Calculations on CrAu5 (#47) with WC yield a magnetization M of 0.00 μB per atom.
With r²SCAN, we obtain for SrNi2Cu3 (#191) (on the lattice of SrNi2Zn3) a magnetization M of 0.01 μB per atom.